First-principles data

When neutral antisite Zn on the Cd sublattice in CdHgTe4Zn2 (space group Pmm2, #25) (32-atom supercell, elemental reference states) is calculated with r²SCAN, the formation energy is 0.0 eV. We ran GAM on CoFe4Mn (space group P3m1, #156) (remark: doubtful: it includes the strain energy of another functional's geometry) and found that its formation energy is 0.7 eV per atom. When a neutral H vacancy in AsCdHK2 (space group P21/m, #11) (30-atom simulation cell) is calculated with DD-RSH-CAM (remark: doubtful: the result may have an error that comes from the set-up or the analysis), the largest spin moment on one atom is 0.076 μB. When Ag2CuO4P (space group P1, #1) is calculated with PBEsol0, the calculated widest gap near the Fermi level is 2.260 eV and the calculated gap between filled and empty levels is 2.260 eV. When AgCNO (space group P21/m, #11) is calculated with M11, the median energy of the optical transitions is 12.55 eV. When Hf2Ir (space group Fd-3m) is calculated with r²SCAN, the density of states within about 0.4 eV of the Fermi level is 0.784 states/eV per atom. We ran PBEsol on a thin film exposing the (110) face of CuMoZr2 (thickness ~7 Å, Au replacing the outermost Cu atoms) and found that its mean distance to the nearest neighbour is 2.786 Å, its height between the outermost atoms is 4.760 Å and its distance from a replaced site to the nearest atom of the rest of the film is 2.858 Å. When Br substituting for Si in diamond cubic Si (space group Fd-3m) (1 in 54) is calculated with LDA (remark: doubtful: it includes the strain energy of another functional's geometry), the substitution energy is 1.7 eV. When Ag12Au3In (space group Fmm2, #42) is calculated with r²SCAN, the density of states within about 0.4 eV of the Fermi level is 0.257 states/eV per atom and the energy of mixing from Ag3In and Ag3Au in the Pmmn structure is 0.559 meV/atom. When Mo5Ti3 (space group C2/m, #12) is calculated with r²SCAN, the lattice constant a is 9.316 Å, the lattice constant b is 4.523 Å, the lattice constant c is 6.365 Å, the density is 8.227 g/cm³, the mean distance to the nearest neighbour is 2.676 Å and the β of the conventional cell is 110.3 °. When a neutral P vacancy (site 3 of 6) in AsGa2In2P3 (space group R3m, #160) (48-atom simulation cell) is calculated with r²SCAN, the mean outward shift of the defect site's first shell of neighbours is -0.183 Å and the largest shift of a host atom is 1.081 Å. We ran PBEsol on the (100) surface plane of B4Pr (space group P4/mbm, #127) (film thickness 3.6 Å) and found that its magnetic moment is 0.4 μB per atom. When a S-on-Se substitution in chalcopyrite AgAlSe2 (space group I-42d, #122) (1 in every 16 substituted) is calculated with LDA (remark: doubtful: it includes the strain energy of another functional's geometry), the substitution energy is -0.5 eV. We ran PET-OMat-S (machine-learned potential) on the (010) surface plane of CoCu4Pt2 (space group Immm, #71) (film thickness 7.2 Å) and found that its surface energy is 1.7 J/m². When the (110) surface plane of AgAl3 (space group P4/nmm, #129) (film thickness 10.2 Å) is calculated with optB86b-vdW, the density of states within about 0.2 eV of the Fermi level is 0.475 states/eV per atom. When the (11-20) surface plane of Co2NiRu3 (space group P3m1, #156) (film thickness 5.3 Å) is calculated with PBEsol, the magnetic moment is 0.7 μB per atom.